Computed values

crystal	symmetry	functional	remark	calculated electronic band gap [eV]
Cs2AgCaBr5	Cmc21	HSE	-	4.18
monoclinic Sc₅O₅N	C2/m, no. 12	HSE	-	0.00
monoclinic ZrTb₂Rb₂S₆	C2/m, no. 12	HSE	4f levels left out	2.80
monoclinic MgLiKCl₄	P2₁/m, no. 11	HSE	-	6.30
triclinic PuAgLi₂Cl₈	P-1, no. 2	HSE	-	1.49
monoclinic Ba₃Ge₄P₆	P2₁/m, no. 11	r²SCAN+rVV10	-	0.71
rhombohedral Na₂MgC₂O₆	R-3, no. 148	GW (G0W0@r²SCAN)	-	8.82
monoclinic AmSr₂K₃O₆	C2/m, no. 12	r²SCAN	-	1.36
monoclinic Cu₂Na₃KAs₂	Pm, no. 6	HSE	-	1.21
orthorhombic Mn₃SiO₄F₂	Pnma, no. 62	HSE	-	4.06
InNbF6	Fm-3m	HSE	-	3.94
tetragonal CuTlK₂Cl₅	P4/mmm, no. 123	r²SCAN+U+rVV10	-	0.00